{"compound": "β-Si3N4(0001) with surface densities of 6.0 nm⁻² for NH2 and 6.0 nm⁻² for NH", "system": "band of the symmetric N-H stretch of hydrogen-bonded NH2 bonded to Si (one mode per cell) at the reacting site after the step Ru(chd)(CO)3 → Ru(chd)(CO)2* + CO (chd = 1,3-cyclohexadiene), lateral cell size 1.5 nm²", "method": "r2SCAN+rVV10", "remark": "not checked against measurements; the product may have lower forms", "IR band intensity per simulation cell (electric field along the surface normal) [km/mol]": 11}
{"compound": "a-SiO2 (4.1 OH/nm²)", "system": "band of the O-H stretch of hydrogen-bonded OH bonded to Si (one mode per cell) at the reacting site after the step O-H* + SiMe3Cl → O-SiMe2Cl* + CH4, lateral cell size 1.5 nm²", "method": "r2SCAN+rVV10", "remark": "not checked against measurements; one small patch, and a learned potential made the glass; the product may have lower forms", "IR band intensity per simulation cell (electric field along the surface normal) [km/mol]": 12}
{"compound": "otherwise H-passivated Si(001)-(2×1) surface", "system": "band of the wag of GeH2 bonded to Ge and Si (mixed with the twist of GeH2 bonded to Ge and Si; bend of SiH bonded to three Si; one mode per cell) at the reacting site after the step Ge2H6(g) → Ge2H5* + H* (at the two atoms of one dimer (bare Si and bare Si)), lateral cell size 2.4 nm²", "method": "PBEsol", "remark": "not checked against measurements; the product may have lower forms; rough, from few k-points", "absolute IR intensity A per cell (E ∥ surface, both directions summed) [km/mol]": 430}
{"compound": "a-InGaZnO4 (6.9 OH/nm²)", "system": "band of the O-H stretch of OH bonded to Ga and In (one mode per cell) at the reacting site before the step O-H* + WF6 → O-WF5* + HF, lateral cell size 1.2 nm²", "method": "rev-vdW-DF2", "remark": "not checked against measurements; one small patch, and a learned potential made the glass", "IR band intensity per simulation cell (electric field along the surface normal) [km/mol]": 11}